Computed values

When Ag2GaBS4 (I-4, tetragonal) is calculated with r2SCAN meta-GGA, the theoretical density is 4.69 g/cm³, the energy above the lowest-energy combination of other phases is 20 meV per atom and the cohesive energy of the solid is 3.81 eV atom⁻¹.
When yttrium dialuminide (I41/amd, tetragonal) is calculated with r2SCAN meta-GGA, the theoretical density is 3.50 g/cm³, the energy above the lowest-energy combination of other phases is 126 meV per atom, the cohesive energy of the solid is 4.22 eV atom⁻¹ and the Fermi-level density of states is 0.59 per eV per atom. In experiments on YAl2 (Fd-3m), the density is 3.933 g/cm³ (X-ray density).
When ZnGaSnSb3 (Cm, monoclinic) is calculated with r²SCAN+rVV10, the theoretical density is 5.68 g/cm³, the energy above the lowest-energy combination of other phases is 7 meV per atom and the cohesive energy of the solid is 2.88 eV atom⁻¹.
We ran r2SCAN meta-GGA on CuAu6In2 (P42/mnm, tetragonal) and found that its theoretical density is 15.44 g/cm³, its energy above the lowest-energy combination of other phases is 23 meV per atom, its cohesive energy of the solid is 3.36 eV atom⁻¹ and its Fermi-level density of states is 0.24 per eV per atom.
We ran DFT-LDA on Pt2NiSn (I4/mmm, tetragonal) and found that its theoretical density is 16.13 g/cm³, its energy above the lowest-energy combination of other phases is 42 meV per atom and its Fermi-level density of states is 0.51 per eV per atom.
We ran r2SCAN meta-GGA on NbSn (P213, cubic) and found that its theoretical density is 8.69 g/cm³, its energy above the lowest-energy combination of other phases is 58 meV per atom, its cohesive energy of the solid is 4.92 eV atom⁻¹ and its Fermi-level density of states is 0.41 per eV per atom.
When Zr3PdGa3 (C2/m, monoclinic) is calculated with r2SCAN meta-GGA, the theoretical density is 7.54 g/cm³, the energy above the lowest-energy combination of other phases is 33 meV per atom, the cohesive energy of the solid is 4.97 eV atom⁻¹ and the Fermi-level density of states is 0.56 per eV per atom.
When Ag2CdSiS4 (Pc, monoclinic) is calculated with r2SCAN meta-GGA, the theoretical density is 4.51 g/cm³, the energy above the lowest-energy combination of other phases is -16 meV per atom and the cohesive energy of the solid is 3.48 eV atom⁻¹.
We ran r2SCAN meta-GGA on Zr3AlC2 MAX phase (P63/mmc) and found that its theoretical density is 5.62 g/cm³, its energy above the lowest-energy combination of other phases is 20 meV per atom, its cohesive energy of the solid is 6.83 eV atom⁻¹ and its Fermi-level density of states is 0.26 per eV per atom. Experimentally, it has a density of 5.77 g/cm³ (theoretical density from lattice parameters).
We ran r²SCAN+rVV10 on PtGeSe (Pca21, orthorhombic) and found that its theoretical density is 10.43 g/cm³, its energy above the lowest-energy combination of other phases is -199 meV per atom and its cohesive energy of the solid is 4.90 eV atom⁻¹. Measurements on it find a density of 10.57 g/cm³ (X-ray density).
We ran DFT (PBEsol) on Ti4O5 (I4/m) and found that its theoretical density is 5.10 g/cm³, its energy above the lowest-energy combination of other phases is 39 meV per atom and its Fermi-level density of states is 0.39 per eV per atom.
We ran r2SCAN meta-GGA on OsAl15C8 (P3m1, trigonal) and found that its theoretical density is 3.67 g/cm³, its energy above the lowest-energy combination of other phases is 342 meV per atom, its cohesive energy of the solid is 5.04 eV atom⁻¹ and its Fermi-level density of states is 0.20 per eV per atom.
When ZrBi (Cmcm) is calculated with DFT-LDA, the theoretical density is 10.42 g/cm³, the energy above the lowest-energy combination of other phases is 12 meV per atom and the Fermi-level density of states is 0.62 per eV per atom.
We ran DFT (PBEsol) on Ti7Te (Fm-3m) and found that its theoretical density is 5.71 g/cm³, its energy above the lowest-energy combination of other phases is 59 meV per atom and its Fermi-level density of states is 1.30 per eV per atom.
We ran r²SCAN+rVV10 on SrRhBi2 (Immm, orthorhombic) and found that its theoretical density is 9.33 g/cm³, its energy above the lowest-energy combination of other phases is 36 meV per atom, its cohesive energy of the solid is 3.79 eV atom⁻¹ and its Fermi-level density of states is 0.48 per eV per atom.
When Rb3Au7 (Cmmm, orthorhombic) is calculated with r2SCAN meta-GGA, the theoretical density is 9.86 g/cm³, the energy above the lowest-energy combination of other phases is -23 meV per atom, the cohesive energy of the solid is 2.91 eV atom⁻¹ and the Fermi-level density of states is 0.21 per eV per atom.
We ran optB86b-vdW on AsTe2 (C2, monoclinic) and found that its theoretical density is 5.97 g/cm³ and its energy above the lowest-energy combination of other phases is 51 meV per atom.
We ran r2SCAN meta-GGA on Al15Sn8NbO32 (P1, triclinic) and found that its theoretical density is 4.10 g/cm³ and its cohesive energy of the solid is 5.77 eV atom⁻¹.
When MoSiB (Cmcm, orthorhombic) is calculated with r2SCAN meta-GGA, the theoretical density is 6.83 g/cm³, the energy above the lowest-energy combination of other phases is 164 meV per atom, the cohesive energy of the solid is 5.78 eV atom⁻¹ and the Fermi-level density of states is 0.39 per eV per atom.
We ran r²SCAN+rVV10 on Rb2MnF8 (Pnma, orthorhombic) and found that its theoretical density is 3.96 g/cm³, its energy above the lowest-energy combination of other phases is 245 meV per atom and its cohesive energy of the solid is 3.38 eV atom⁻¹.
When Li2Sc3Pt3 (P63/mcm) is calculated with r2SCAN meta-GGA, the theoretical density is 8.54 g/cm³, the energy above the lowest-energy combination of other phases is 29 meV per atom, the cohesive energy of the solid is 5.01 eV atom⁻¹ and the Fermi-level density of states is 0.52 per eV per atom.
When Ni4TiGeO8 (F-43m, cubic) is calculated with r2SCAN meta-GGA, the theoretical density is 5.67 g/cm³, the energy above the lowest-energy combination of other phases is 0 meV per atom and the cohesive energy of the solid is 5.37 eV atom⁻¹.
We ran r2SCAN meta-GGA on Nb15PtC8 (Cm) and found that its theoretical density is 8.34 g/cm³, its energy above the lowest-energy combination of other phases is 106 meV per atom, its cohesive energy of the solid is 7.31 eV atom⁻¹ and its Fermi-level density of states is 0.35 per eV per atom.
We ran r²SCAN+rVV10 on MgTiPt2 (P4/mmm) and found that its theoretical density is 12.55 g/cm³, its energy above the lowest-energy combination of other phases is -16 meV per atom, its cohesive energy of the solid is 5.67 eV atom⁻¹ and its Fermi-level density of states is 0.35 per eV per atom.